K2MnZnF6 (P4/mmm) was studied in PBE+U, where its lattice constant a equals 4.205 Å and its unit-cell edge length c equals 8.371 Å.

Within MACE-MPA-0 (machine-learned potential), CdMg4SeTe4 (No. 166) is found to have a volume per atom of 26 A^3/atom.